First-principles data

Ag2MgO2 (P41212) by DFT (r2SCAN) -> total magnetic moment per atom 0.00 μ_B/atom
Ag<sub>2</sub>S<sub>2</sub>O<sub>5</sub> (Imm2, #44) by r²SCAN+rVV10 -> total magnetic moment per atom 0.00 μ_B/atom
HfScSi (P4/nmm, #129) by DFT (r2SCAN) -> total magnetic moment per atom 0.00 μ_B/atom
PtFe<sub>5</sub> (P-3m1, #164) by DFT (r2SCAN) -> total magnetic moment per atom 2.45 μ_B/atom
CrPoBr (P2<sub>1</sub>/m, #11) by r²SCAN+rVV10 -> total magnetic moment per atom 0.00 μ_B/atom
Mg<sub>5</sub>La<sub>3</sub>Ca (P-6m2, #187) by DFT (r2SCAN) -> total magnetic moment per atom 0.00 μ_B/atom
BaGa2TiO6 (P3m1) by DFT (r2SCAN) -> total magnetic moment per atom 0.00 μ_B/atom
Ag<sub>3</sub>Ru<sub>2</sub>As<sub>5</sub> (P2<sub>1</sub>/c, #14) by r²SCAN+rVV10 -> total magnetic moment per atom 0.00 μ_B/atom